DFT results

## tetragonal Ta4Rh (No. 87), (110) surface, 10.1 Å thick layer
HSE12+SOC results
D(E) averaged from about 0.2 eV below to about 0.2 eV above EF: 0.749 states/eV per atom

## trigonal Co2Ag3Cu (No. 156), (11-20) surface, 8.1 Å thick layer
BEEF-vdW results
D(E) averaged from about 0.2 eV below to about 0.2 eV above EF: 0.750 states/eV per atom
spin polarization ratio near the Fermi energy: -57.87 %
maximum site-projected spin moment: 1.765 μ_B

## tetragonal Au3AgIn5 (No. 119)
r²SCAN results
D(E) averaged from about 0.2 eV below to about 0.2 eV above EF: 0.323 states/eV per atom

## monoclinic Cu2In2Sb (No. 12), (100) surface, 8.6 Å thick layer
LDA results
D(E) averaged from about 0.2 eV below to about 0.2 eV above EF: 0.500 states/eV per atom

## tetragonal TiAgAl2 (No. 119), (100) surface, 7.8 Å thick layer
PBEsol+SOC results
D(E) averaged from about 0.2 eV below to about 0.2 eV above EF: 1.001 states/eV per atom

## Ga, (010) film, about 12 Å thick, with In for the outermost Ga
PBEsol results
remark: doubtful
D(E) averaged from about 0.2 eV below to about 0.2 eV above EF: 0.409 states/eV per atom

## tetragonal Mg2Y3Sc (No. 123), (101) surface, 3.5 Å thick layer
v2-sregTM results
D(E) averaged from about 0.2 eV below to about 0.2 eV above EF: 2.412 states/eV per atom

## rhombohedral Ti2GeN (No. 166), (11-20) surface, 4.5 Å thick layer
LDA results
D(E) averaged from about 0.2 eV below to about 0.2 eV above EF: 0.802 states/eV per atom

## MgPdGa (P-62m)
LDA results
D(E) averaged from about 0.2 eV below to about 0.2 eV above EF: 0.360 states/eV per atom

## Ti2VIr3 (P4/mmm)
LDA results
D(E) averaged from about 0.2 eV below to about 0.2 eV above EF: 1.145 states/eV per atom

## Ti2Co3Si (P63/mmc), (10-10) surface, 12.4 Å film
PBEsol results
D(E) averaged from about 0.2 eV below to about 0.2 eV above EF: 1.063 states/eV per atom

## TaGa2Al, slab model of the (100) surface, ~11 Å thick ({110} of the parent tetragonal lattice)
HSE06 results
D(E) averaged from about 0.2 eV below to about 0.2 eV above EF: 0.273 states/eV per atom

## monoclinic FeNiB2 (No. 11), (010) surface, 9.0 Å thick layer
r²SCAN results
D(E) averaged from about 0.2 eV below to about 0.2 eV above EF: 0.473 states/eV per atom
spin polarization ratio near the Fermi energy: -8.69 %
maximum site-projected spin moment: 2.168 μ_B

## hexagonal ZrNiGe (No. 186), (10-10) surface, 3.5 Å thick layer
HSEsol results
D(E) averaged from about 0.2 eV below to about 0.2 eV above EF: 0.830 states/eV per atom

## monoclinic ScIBr (No. 11)
HSE06+D3(BJ) results
D(E) averaged from about 0.2 eV below to about 0.2 eV above EF: 0.484 states/eV per atom

## monoclinic Fe4Pt2Pd3 (No. 12)
r2SCAN+rVV10 results
D(E) averaged from about 0.2 eV below to about 0.2 eV above EF: 0.645 states/eV per atom
spin polarization ratio near the Fermi energy: -64.94 %
maximum site-projected spin moment: 3.352 μ_B